{"formula": "S4TaZr", "sg": "C2/m", "xc": "r2SCAN+rVV10", "energy per unit area required to peel a layer from the bulk [meV Å⁻²]": 21.2, "layer exfoliation energy (ΔE_exf) [meV atom⁻¹]": 75, "exfoliation energy E_exf referenced to a more stable stacking sequence [meV Å⁻²]": 21.4, "Fermi-level DOS of the isolated layer [per eV per atom]": 0.35, "monolayer work function [eV]": 5.31}
{"formula": "PtSbTb", "sg": "F-43m", "case": "tellurium dopant on an antimony site (Te_Sb), Δμ at the growth limit of lowest defect ΔHf", "xc": "r2SCAN with HSE06 band edges", "remark": "further charges may be stable", "formation energy ΔEf with the Fermi level at the center of the bandgap [eV]": 0.67}